crystal & system & functional & remark & initial-state zinc 1s core-electron binding energy minus its mean value in the film without defects [eV] & initial-state Zn 1s core-level binding energy shift relative to the same atom in the defect-free structure [eV] \\
\hline
low-density amorphous InGaZnO4 (4.75 g/cm³) & Zn atom (neighbours O at 1.92, 2.00 and 2.08 Å; H at 1.67 Å; nearest metal Ga at 2.95 Å; 1.67 Å from the defect) at interstitial H (charge -1; as H on metal; nearest metals Zn at 1.7 Å, In at 2.1 Å, Zn at 2.9 Å, In at 2.9 Å and Ga at 3.3 Å) & r2SCAN & not checked against measurements; a learned potential made the glass; usually not the lowest form at this charge; without the cell's charged background, about 0.2 eV higher per unit of positive charge; with the core hole its sign may differ & 0.07 & -0.28 \\
amorphous mixed oxide of indium, gallium and zinc in the atomic proportions 1:3:2 & Zn atom (bonded to 4 O; to 5 O without the defect; 2.04 Å from the defect) at an O vacancy (charge 0; the missing O was bonded to 1 Ga and 3 Zn; nearest metals Zn at 1.4 Å, Ga at 1.6 Å, Zn at 2.0 Å, Zn at 2.0 Å and Ga at 3.1 Å) & r2SCAN & not checked against measurements; a learned potential made the glass; with the core hole its sign may differ & 0.26 & 0.78 \\
amorphous mixed oxide of indium, gallium and zinc in the atomic proportions 1:3:6 & Zn atom (bonded to 3 O; to 4 O without the defect; 2.29 Å from the defect) at an O vacancy holding two H (charge +2; as one H on metal and a hydroxyl; the missing O was bonded to 1 Ga and 3 Zn; nearest metals Ga at 1.8 Å, Zn at 2.1 Å, Zn at 2.3 Å, Zn at 2.8 Å and Zn at 3.3 Å) & r2SCAN & not checked against measurements; a learned potential made the glass; the structure isn't a minimum in HSE06; without the cell's charged background, about 0.2 eV higher per unit of positive charge; with the core hole its sign may differ & 0.69 & 0.92 \\
amorphous mixed oxide of indium, gallium and zinc in the atomic proportions 1:1:4 & Zn atom (bonded to 5 O; 3.32 Å from the defect) at interstitial H (charge +1; as a hydroxyl; nearest metals Zn at 2.3 Å, Ga at 2.4 Å, Ga at 2.7 Å, Zn at 2.8 Å and Zn at 3.2 Å) & r2SCAN & not checked against measurements; a learned potential made the glass; includes a lasting rearrangement of the glass; without the cell's charged background, about 0.2 eV higher per unit of positive charge; with the core hole its sign may differ & -0.18 & -0.05 \\
amorphous Ga-Zn-O with Ga:Zn = 1:2 & Zn atom (bonded to 4 O; 2.95 Å from the defect) at interstitial H (charge -1; as a hydroxyl; nearest metals Ga at 2.3 Å, Zn at 2.4 Å, Ga at 2.7 Å, Ga at 2.8 Å and Zn at 2.9 Å) & r2SCAN & not checked against measurements; a learned potential made the glass; metals trap two of the electrons, and in HSE06 such forms are almost never as stable as charge +1; without the cell's charged background, about 0.2 eV higher per unit of positive charge; with the core hole its sign may differ & -0.25 & -0.40 \\
amorphous In-Zn oxide (In:Zn = 1:3) & Zn atom (bonded to 4 O; 3.78 Å from the defect) at an O vacancy holding one H (charge +1; as H on metal; the missing O was bonded to 1 In and 3 Zn; nearest metals Zn at 2.0 Å, Zn at 2.0 Å, In at 2.4 Å, Zn at 2.4 Å and Zn at 3.2 Å) & r2SCAN & not checked against measurements; a learned potential made the glass; without the cell's charged background, about 0.2 eV higher per unit of positive charge; with the core hole its sign may differ & -0.12 & 0.03 \\
amorphous Ga-Zn-O with Ga:Zn = 1:5 & Zn atom (bonded to 4 O; 3.56 Å from the defect) at an O vacancy holding two H (charge +2; as one H on metal and a hydroxyl; the missing O was bonded to 2 Ga and 1 Zn; nearest metals Ga at 1.4 Å, Zn at 1.9 Å, Ga at 2.3 Å, Zn at 3.6 Å and Zn at 3.6 Å) & r2SCAN & not checked against measurements; a learned potential made the glass; includes a lasting rearrangement of the glass; without the cell's charged background, about 0.2 eV higher per unit of positive charge; with the core hole its sign may differ & -0.24 & 0.02 \\
amorphous mixed oxide of indium, gallium and zinc in the atomic proportions 3:1:2 & Zn atom (bonded to 4 O; 2.48 Å from the defect) at interstitial H (charge -1; as a hydroxyl; nearest metals Zn at 2.5 Å, Ga at 2.6 Å, Zn at 2.6 Å, Zn at 2.6 Å and In at 2.7 Å) & r2SCAN & not checked against measurements; a learned potential made the glass; it may ionize in a larger cell; metals trap two of the electrons, and in HSE06 such forms are almost never as stable as charge +1; includes a lasting rearrangement of the glass; without the cell's charged background, about 0.2 eV higher per unit of positive charge; with the core hole its sign may differ & 0.40 & 0.14 \\